Computed values

WC gives Au3Y2Ca (space group #123) a V/N of 22.7 Å³ per atom.
r²SCAN predicts that CuLuSe2 (space group #62) (remark: without LO-TO splitting) has an ω_max(Γ) of 235 1/cm.
HISS predicts that GaCuNb4 (space group #97) has a V/N of 16.4 Å³ per atom.
GGA-PBEsol gives Bi3Y3La3Te2Se (space group #8) (under an applied pressure of 4 GPa) (remark: without LO-TO splitting) an ω_max(Γ) of 181 1/cm.
HSE gives Mg2SiSn (space group I4/mmm) an electronic density of states near the Fermi level (within about 0.2 eV) of 0.300 states/eV per atom, a ⟨vF⟩ of 12.56 10⁵ m/s, a stiffness matrix element C11 of 62.39 GPa, a stiffness matrix element C12 of 62.59 GPa, a stiffness matrix element C13 of 39.10 GPa and a stiffness matrix element C33 of 111.0 GPa.
evGW0@r²SCAN predicts that Cd3ZnSe4 (space group P3m1) has a calculated energy band gap of 1.69 eV.
r²SCAN predicts that PtCoW (space group #44) (uniaxial [010] strain of -2%) has a length of lattice vector a of 2.720 angstrom, a unit-cell parameter b of 3.629 angstrom, a c lattice constant of 8.260 angstrom, a mass per unit volume of 17.84 g/cm³, an avg. NN distance rNN of 2.595 angstrom and a shortest Pt–neighbor distance in the first coordination shell of 2.645 angstrom.
MACE-MPA-0 (machine-learned potential) gives Zr2SbS (space group #160) a V/N of 20.6 Å³ per atom.